DFT results

An O atom (neighbours Zn at 1.90 Å (which has 4 O), Zn at 1.93 Å (4 O), In at 2.11 Å (6 O)) in amorphous In-Ga-Zn oxide (In:Ga:Zn = 2:1:3) (defect-free, quenched sample 4, 1 eV broadening, energy scale calibrated to ZnO's measured peak) was studied in r2SCAN with half a core hole (remark: such values missed their lab check; a learned potential made the glass), where its O K-edge absorption onset at a cross section of 0.25 Mb equals 531.77 eV, its O K-edge XAS centroid (528–548 eV) equals 538.58 eV, its position of the 1st of 3 absorption peaks at the O K edge equals 534.4 eV, its absorption peak position E_peak at the O K edge (peak 2 of 3) equals 537.0 eV and its O K-edge XANES peak position (peak 3 of 3) equals 545.5 eV.

Within r2SCAN ΔSCF on HSE06 geometries, an O atom (bonded to 1 H at 0.99 Å, 1 Zn at 2.00 Å and 2 In at 2.17 to 2.18 Å; bonded to the added H; 7.3 Å into the amorphous In3GaZn2O8 from the interface) at interstitial H (charge +1; 6.8 Å into the amorphous In3GaZn2O8 from the interface) in a stack of amorphous Al2O3/amorphous In3GaZn2O8 heterostructure (remark: atoms' shifts narrowly missed their lab check; one small model of the interface) is found to have an O 1s binding energy shift relative to the average inside the defect-free amorphous In3GaZn2O8 of 1.47 eV.

The band of the antisymmetric Hf-O stretch of O bonded to two Hf (mixed with the antisymmetric Hf-O stretch of O bonded to three Hf; one mode per cell) at the reacting site after the step O-H* + O-Hf(OH)3* → (O)2Hf(OH)2* + H2O (earlier: HfCl4 binds at O-H and loses Cl as HCl, then H2O replaces the grafted group's Cl with OH, releasing HCl (three times)) on hydroxylated monoclinic HfO2(-111) slab carrying 2.3 bridging and 2.3 terminal OH groups per square nanometer (cell covering 1.3 square nanometres) was studied in r2SCAN+rVV10 (remark: not checked against measurements; the product may have lower forms; less sure, as it couples to atoms that were held), where its infrared band strength per cell for out-of-plane polarisation equals 0.1 km/mol.

Within r2SCAN on HSE06 geometries, a silicon–yttrium defect pair (SiZr–YZr) in monoclinic zirconium(IV) oxide (No. 14) (charge 0, spin 1/2, about C1 symmetry, nucleus: Zr with 7 O at 2.05 to 2.22 Å, 2.19 Å from the atom with the most spin) (remark: a lower, rearranged state exists; the sign means little, as η is near 1) is found to have a ⁹¹Zr quadrupole coupling constant CQ of -29.3 MHz.

Within DD-PBE0 on HSE06 geometries, a calcium substitutional on gallium (CaGa) in wurtzite gallium mononitride (charge 0, spin 1/2, about Cs symmetry, nucleus: Ga with 4 N at 1.92 to 1.98 Å, 1.98 Å from the atom with the most spin) is found to have a nuclear quadrupole coupling constant (NQCC) of gallium-69 of 24.4 MHz and a Voronoi spin population of the atom of -0.005 electrons.

the reaction Ru(Me-amd)2(CO)2* → Ru(CH3NC(CH3)NCH2)(Me-amd)(CO)2* + H* on Ru(0001) precovered with 1.9 Me-amd per nm² (1.59 nm² cell, Me-amd: N,N'-dimethylacetamidinate) was studied in harmonic transition-state theory on RPBE//rev-vdW-DF2 (remark: may be too fast, as any rise to the separated fragments isn't counted; the reactant is unbound in this method, so this means little), where its log10 of the forward rate constant in s⁻¹ at 200 °C equals 9.0, its log10 of the forward rate constant in s⁻¹ at 300 °C equals 9.7 and its log10 of the forward rate constant in s⁻¹ at 400 °C equals 10.2.

1L-HfS2 on polar 1L-CuBiP2S6 ((√3×√3)R30° on (1×1), polar layer strained to fit, with HfS2 on its Cu-free face and its dipole pointing away from that face) was studied in rev-vdW-DF2 (remark: not checked against measurements), where its valence band maximum with respect to the top-surface vacuum level equals -6.411 eV and its E_CBM w.r.t. the vacuum above the top surface equals -5.340 eV.

The etch step (*Ge)2(*GeH)Ge(SH) + HF(g) → (*Ge)2(*GeH)GeF + H2S(g) (HF replacing SH) on Ge(100)-(2×1), with one SH and one H on each dimer, and every SH on the same side of the row (at the Ge that starts bonded to S at 2.27, Ge at 2.45, Ge at 2.46 and Ge at 2.51 Å, whose 2.27 Å bond breaks, 1.28 nm² cell) was studied in HSE06-D3(BJ)//r2SCAN+rVV10 with a ωB97M-V cluster correction (remark: r2SCAN+rVV10 missed its lab check on barriers), where its E(TS) − E(adsorbed reactants) equals 1.33 eV, its transition-state energy relative to the separated reactants equals 0.92 eV and its Ea,rev (from adsorbed products) equals 1.04 eV.

the aqueous cleavage of the Si-H bond of SiH2(NH2)-H (a cluster model of hydrogen-rich nitride or polysilazane) by F⁻ (3 additional explicit water molecules, 1 M etchant, associative mechanism) was studied in ωB97M-V/SMD//B3LYP-D4 (remark: this method missed its lab check), where its Eel(reactant complex) − Eel(separated reactants) equals -21.2 kJ/mol, its electronic energy of transition state 1 (silicon–fluorine bond formation) referenced to the infinitely separated reactants equals -20.4 kJ/mol, its electronic energy of INT1 (adduct) relative to the isolated reactants equals -29.1 kJ/mol, its TS2 electronic energy (H transfer, vs. free reactants) equals -10.1 kJ/mol, its electronic energy ΔE of intermediate 2 (adduct) referenced to the free reactants equals -32.4 kJ/mol and its electronic energy of TS3 (Si–O bond formation) relative to separated reactants equals -9.4 kJ/mol.

The etch step (*O)3Si(OH) + H2O(g) → (*O)2Si(OH)2 + *OH (H2O breaking the Si-O back bond, with a neighbouring group of the surface as the proton's relay) on hydroxylated α-quartz SiO2(10-10) with 7.6 vicinal silanols nm⁻² (computational cell spanning 1.31 nm² in the surface plane) was studied in transition-state theory on HSE06-D3(BJ)//r2SCAN+rVV10 with a ωB97M-V cluster correction (remark: r2SCAN+rVV10 missed its lab check on barriers), where its log₁₀ of the barrier-crossing rate (s⁻¹ per free site) from the gas phase at 25 °C and 1 Torr equals -33.7, its log₁₀ of the barrier-crossing rate (s⁻¹ per free site) from the gas phase at 250 °C and 1 Torr equals -18.8, its log₁₀ of the barrier-crossing rate (s⁻¹ per free site) from the gas phase at 600 °C and 1 Torr equals -10.8, its log₁₀ of the surface reaction rate constant k (s⁻¹) from the adsorbed state at 25 °C equals -32.4, its log₁₀ of the surface reaction rate constant k (s⁻¹) from the adsorbed state at 250 °C equals -13.6 and its log₁₀ of the surface reaction rate constant k (s⁻¹) from the adsorbed state at 600 °C equals -3.6.

Within RPBE//rev-vdW-DF2, CCHCHCCO* dissociation into CCHCHC* and CO* on Pt(111) is found to have a transition-state energy relative to the adsorbed reactant of 0.92 eV.

Within r2SCAN+rVV10, a shorted FeCAP made of (111)-oriented Pca21 HfO2 and Ru(0001) electrodes (6 cation planes thick, hcp Ru strained to fit the film, abrupt single-domain model, polarization counted from cubic fluorite, with 1 O removed for each outermost cation at its top interface, polarized toward the top interface, planes counted from the interface that the polarization points away from) (remark: not checked against measurements) is found to have a local cation–anion polar displacement normal to the interface at cation plane 1 of 0.12 angstrom, a local cation–anion polar displacement normal to the interface at cation plane 2 of 0.15 angstrom, a local cation–anion polar displacement normal to the interface at cation plane 3 of 0.15 angstrom, a local cation–anion polar displacement normal to the interface at cation plane 4 of 0.15 angstrom and a local cation–anion polar displacement normal to the interface at cation plane 5 of 0.13 angstrom.

Within optB88-vdW//rev-vdW-DF2, adsorbed SiH3CH3 on the silicon-terminated (110) surface of Mo3Si already bearing 7.4 CH3 per square nanometer (1.35 nm² of surface per periodic cell) (remark: the same calculation in rev-vdW-DF2 missed its lab check on clean surfaces; the layer rearranges into a higher form than its reference, and a lower one may exist; the layer has a lower arrangement that the search missed) is found to have a surface binding energy of the adsorbate, Eb (negative if bound) of -0.14 eV and a change in adsorption energy relative to the clean surface (positive = weaker binding) of 1.16 eV.

A Zn atom (bonded to 4 O; 3.28 Å from the defect) at an O vacancy holding one H (charge +1; as H on metal; the missing O was bonded to 1 Ga and 3 Zn; nearest metals Zn at 1.8 Å, Zn at 1.8 Å, Zn at 2.7 Å, Zn at 2.9 Å and Ga at 2.9 Å) in amorphous phase of In-Ga-Zn-O with 1:3:6 cation stoichiometry was studied in LAK on r2SCAN geometries (remark: such values missed their lab check; a learned potential made the glass; includes a lasting rearrangement of the glass), where its zinc-67 quadrupolar coupling C_Q equals 15.9 MHz.

a near-interface oxygen interstitial in a-HfO2/ML-WS2 (0.3 Å into the monolayer WS2 from interface 1, bonded to 3 Hf at charge +1, bonded to 3 Hf at charge -2) was studied in HSE06+D3(BJ) (remark: one site in one model; the defect moves or rebonds away from this site; its depth differs with its charge), where its net spin polarization N↑ − N↓ in charge state +1 equals 1 μB, its O–Hf bond length, the shortest bond of the O atom, in charge state +1 equals 1.974 angstrom, its atomic charge of O in the intrinsic atomic orbital basis, charge state +1 equals -0.76 e and its maximum on-site spin moment from Hirshfeld partitioning, on O, charge state +1 equals 0.56 μB.

the reaction Si2H6* → 2 SiH3* on Si-terminated tetragonal MoSi2(112) precovered with 5.6 I per nm² (1.24 nm² cell) was studied in harmonic transition-state theory on RPBE//rev-vdW-DF2 (remark: the surface itself rearranges; the barrier may be far too high, as the path may not begin at the reactant's lowest pose; the layer rearranges into a higher form than its reference, and a lower one may exist; the search may have missed a lower arrangement of the layer; the reactant is unbound in this method, so this means little), where its log10 of the forward rate constant in s⁻¹ at 200 °C equals -19.1, its log10 of the forward rate constant in s⁻¹ at 300 °C equals -13.9 and its log10 of the forward rate constant in s⁻¹ at 400 °C equals -10.2.